Calculated properties

At the DFT (PBEsol) level, Sr4SO3 [Pm-3m] (remark: doubtful: the cell and its end members may not have kept one structure) shows an enthalpy of mixing ΔH_mix from the Fm-3m end members SrO and SrS of 214.9 meV/atom.